{"formula": "aqueous reaction Si(NH₂)₂(OH)-NHSiH₃ + OH⁻ (Si–N scission, SiN_x cluster model)", "case": "3 added explicit waters, c(etchant) = 1 mol/L, along the associative path", "xc": "ωB97M-V/SMD//B3LYP-D4", "remark": "this method missed its lab check", "ΔE_el(separated reactants → product complex) [kJ mol⁻¹]": -92.8}
{"formula": "the aqueous cleavage of the B-O bond of B(OH)2-OSi(OH)3 (a cluster model of borosilicate glass) by water (helped by NH4⁺)", "case": "3 further explicit waters, etchant at 1 mol/L, associative path", "xc": "ωB97M-V/SMD//B3LYP-D4", "remark": "this method missed its lab check", "ΔE_el(separated reactants → product complex) [kJ mol⁻¹]": -56.5}
{"formula": "the aqueous cleavage of the Y-O bond of YF2(H2O)-OY(OH)2(H2O) (a cluster model of Y2O3) by F⁻", "case": "3 further explicit waters, etchant at 1 mol/L, a path on which the metal first binds the new group", "xc": "ωB97M-V/SMD//B3LYP-D4", "remark": "this method missed its lab check; includes the metal's uptake of water; the metal may hold too few waters; forms with a further bridge, which can be much lower, were left out", "ΔE_el(separated reactants → product complex) [kJ mol⁻¹]": -133.9}
{"formula": "aqueous cleavage of the Si-Si bond of SiH-Si across the dimer of a nine-atom cage cut from Si(100) and capped with H (a cluster model of silicon) by F⁻", "case": "3 added explicit waters, c(etchant) = 1 mol/L, along the associative path", "xc": "ωB97M-V/SMD//B3LYP-D4", "remark": "this method missed its lab check", "ΔE_el(separated reactants → product complex) [kJ mol⁻¹]": -84.4}